Within transition-state theory on r2SCAN+rVV10, the reaction O-H* + Ru(cymene)(chd) → O-Ru(chd)(cymene·H)* (Ru(cymene)(chd) = (1,3-cyclohexadiene)(p-cymene)ruthenium) at a full inhibitor layer of (dimethylamino)trimethylsilane (bound by SiMe3(NMe2) + H* → SiC3H9* + C2H7N; 0.7 per nm²) on SiOCH, modeled as methylated amorphous SiO₂ with 2.8 Si-CH₃ and 1.4 OH per nm² (cell footprint 1.45 nm², gas pressure set to 10 Pa) (remark: not checked against measurements; an unconfirmed saddle; one patch of a glass that a learned potential made; the slab may have a lower form; with estimated vibrations) is found to have a log10(ν / s⁻¹) of the reaction out of the adsorbed state at 250 °C of 11.9 and a log10(k/s⁻¹) from the adsorbed state at 250 °C of -8.8.
The reaction Ru(tmm)(CO)3 → Ru(tmm)(CO)2* + CO* (Ru(tmm)(CO)3 = tricarbonyl(trimethylenemethane)ruthenium) at a full inhibitor layer of butanal (bound by butanal → C4H7O* + ½ H2; 3.8 per nm²), less one molecule per cell, on bare Ru(0001) (1.57 nm² cell, gas at 10 Pa) was studied in transition-state theory on r2SCAN+rVV10 (remark: not checked against measurements; from a constrained structure, not a true saddle; the inhibitors move aside, over an unknown barrier; the top may be a constrained point on the way into the layer; with estimated vibrations), where its log10(ν / s⁻¹) of the reaction out of the adsorbed state at 250 °C equals 12.8 and its log10(k/s⁻¹) from the adsorbed state at 250 °C equals 7.8.
The reaction [CH2O]* + HfI4 → I* + [CH2O]HfI3* at a full inhibitor layer of trimethoxy(propyl)silane (bound by Si(nPr)(OMe)3 → SiC5H13O2* + CH2O* + ½ H2; 2.0 per nm²) on clean (110) surface of tungsten (cell footprint 1.48 nm², gas pressure set to 10 Pa) was studied in transition-state theory on r2SCAN+rVV10 (remark: not checked against measurements; from a constrained structure, not a true saddle; the true top may be higher; with estimated vibrations), where its log10(ν / s⁻¹) of the reaction out of the adsorbed state at 250 °C equals 12.1 and its log10(k/s⁻¹) from the adsorbed state at 250 °C equals 3.6.